Q: What does r2SCAN meta-GGA give for Be8S7O [Imm2]?
A: The mean electron effective mass is 0.62 electron masses.

Q: What does r²SCAN-L give for a neutral Ba antisite on the Nb site in Ba3Nb4O12 [Im-3m] (pure-element reservoirs, 38-atom supercell) (remark: doubtful: it includes the strain energy of another functional's geometry)?
A: The formation energy is 0.4 eV.

Q: What does optB88-vdW give for a neutral vacancy on the Br sublattice in rock-salt AgBr [Fm-3m] (calculated in a cell of 32 atoms)?
A: The calculated widest gap near the Fermi level is 1.127 eV and the calculated gap between filled and empty levels is 0.000 eV.
Experimentally, undoped AgBr (Fm-3m) has a band gap of 2.81 eV.

Task: estimate the PBEsol+SOC result for a (0001) film of Fe2Co3 (film thickness ~8 Å, {111}-oriented with respect to the parent cubic axes, Ni in place of the outermost Co).
Answer: net magnetic moment 1.9 μB per atom

Q: What does r²SCAN+rVV10 give for a Cr-for-Si substitution in rutile-type SiO2 (on 1 of 16 sublattice sites)?
A: The net spin moment of the cell is 2 μB and the largest spin moment on one atom is 1.775 μB.

Q: What does GGA-PBEsol give for the (100) surface of PtNi3Al4 [I4/mmm] (6.2 Å film)?
A: The surface energy is 1.6 J/m².

Task: estimate the optB88-vdW result for a Bi-for-Sn substitution in Ti2Sn [P63/mmc] (on 1 of 12 sublattice sites) (remark: doubtful: it includes the strain energy of another functional's geometry).
Answer: substitution energy 0.8 eV

Task: estimate the GGA-PBEsol result for ZrTi2MoGe8 [C222].
Answer: density of states within about 0.4 eV of the Fermi level 0.406 states/eV per atom and energy of mixing from ZrTiGe4 and TiMoGe4 in the F222 structure -7.288 meV/atom

Q: What does r2SCAN meta-GGA give for Pb2ClF5 [I4mm]?
A: The hole mass (harmonic mean over directions) is 0.848 m_e.

Task: estimate the HSE06 hybrid DFT result for InMnVF6 [P312].
Answer: net magnetic moment 0.8 μB per atom

Task: estimate the HSE06 hybrid DFT result for a neutral vacancy on the Sc sublattice in ScGe3 [Cmcm] (calculated in a cell of 32 atoms).
Answer: density of states within about 0.4 eV of the Fermi level 0.326 states/eV per atom

Task: estimate the SevenNet-0+D3(BJ) (machine-learned potential) result for a neutral Sb antisite on the As site (site 3 of 7) in Ga7AlAs7Sb [R3m] (pure-element reservoirs, 48-atom supercell).
Answer: formation energy 0.7 eV